DFT results

SrCaCu₂Ge₂ in P3̄m1, trigonal by r2SCAN -> μ_0M 0.040 T, spin polarization at the Fermi level -50 %
BaRhBi2 in Cmcm by r²SCAN+rVV10 -> Drude plasma frequency 3.06 eV, root-mean-square Fermi velocity 4.79 ×10⁵ m/s, ρλ 27.8 ×10⁻¹⁶ Ω m², smallest intraband plasma frequency 2.05 eV, largest principal plasma frequency 3.81 eV, best-axis ρλ 19.5 ×10⁻¹⁶ Ω m²
C₁₉H₁₃Cl₂NO₂S in P1̄, triclinic by r²SCAN+rVV10 -> electron density-of-states effective mass 6.2 mₑ, effective density of states in the conduction band at 300 K 3.9e+20 cm^-3, E_CB2 − E_CB1 0.02 eV, m_dh* 13 mₑ, effective density of states for holes at T = 300 K 1.1e+21 cm^-3, energy spacing of the two uppermost valence bands 0.10 eV
MnFeF₅·2H₂O in Imma, orthorhombic by HSE06 -> largest absolute integrated magnetization in any Mn atomic sphere 4.26 μB, largest absolute integrated magnetization in any Fe atomic sphere 4.12 μB, largest absolute integrated magnetization in any F atomic sphere 0.14 μB; vs observed: MnFeF5(H2O)2 (phase not stated): ordered moment 4.93 μB (for Mn, 1.5 K, Mn2+, neutron powder diffraction), ordered moment 3.43 μB (for Fe, 1.5 K, Fe3+, neutron powder diffraction)
A-site-ordered perovskite EuCu₃Fe₄O₁₂ by r²SCAN+U -> incompressibility 206 GPa
Cs₂NaFeF₆ in Fm3̄m, cubic by r²SCAN+U -> enthalpy of formation -2.96 eV/atom
PtGaAl in F4̄3m, cubic by r2SCAN -> Al 3p orbital occupancy per atom 1.9, centroid of the occupied Al 3p PDOS (E_F = 0) -4.13 eV
RaNiH₄ in Cmcm, orthorhombic by r2SCAN -> absorptive part of the interband relative permittivity at 0.5 eV 2.2, absorptive part of the interband relative permittivity at 0.75 eV 3.7, absorptive part of the interband relative permittivity at 1 eV 2.6, absorptive part of the interband relative permittivity at 1.25 eV 2.0, absorptive part of the interband relative permittivity at 1.5 eV 1.5, absorptive part of the interband relative permittivity at 2 eV 4.6